Calculated properties

HSE06-D3(BJ)//r2SCAN+rVV10 with a ωB97M-V cluster correction run on α-cristobalite SiO2(101) with 4.9 OCH3 per nm², etch step (*O)3Si(OCH3) + H2O(g) → (*O)2Si(OCH3)(OH) + *OH (H2O breaking the Si-O back bond), 1.63 nm² cell (remark: not checked against measurements) finished: adsorption energy before reaction (negative if bound) = -0.38 eV, reaction energy (from the separated reactants to the product) = 0.32 eV
harmonic transition-state theory on RPBE//rev-vdW-DF2 run on reaction Zr(CH3O)(MeCp)2(CH3)* → Zr(MeCp)2(CH3)* + CH3O* on Al-terminated D023-ZrAl3(110) (remark: the barrier may be too low, as DFT didn't follow the whole path) finished: log10 of the backward rate constant in s⁻¹ (300 °C, per site at unit coverages) = 1.3, log10 of the reaction probability per collision from the gas (300 °C) = -16.4